Computed values

| Compound | Case | Functional | Remark | Co-adsorption energy of both molecules before reaction (negative if bound) [eV] | Reaction energy (from the separated reactants to the separated products) [eV] | Reaction energy (from the separated reactants to the adsorbed products, before desorption) [eV] |
|---|---|---|---|---|---|---|
| hydroxylated α-cristobalite SiO₂(101) (4.9 OH/nm², single silanols) | etch step (*CH2)2(*O)SiF + HF(g) + NH3(g) → (*CH2)2SiF2 + *OH + NH3(g) (HF breaking the Si-O back bond, with NH3 as the proton's relay; CH2 in place of two of the site's O neighbours), cell area 1.63 nm² | HSE06-D3(BJ)//r2SCAN+rVV10 with a CCSD(T) cluster correction | not checked against measurements | -1.32 | 0.07 | -0.34 |